| compound | space group | system | theory | density of states N(E) averaged over approximately E_F ± 0.4 eV [states/eV per atom] |
|---|---|---|---|---|
| monoclinic Ag2InSSe2 | Cc | In-site Ga (Ga_In), 1 of 6 replaced | r2SCAN | 0.523 |
| tetragonal F6K2NaZn | I4/m | K-site Sr (Sr_K), 1 of 6 replaced | PBEsol | 0.533 |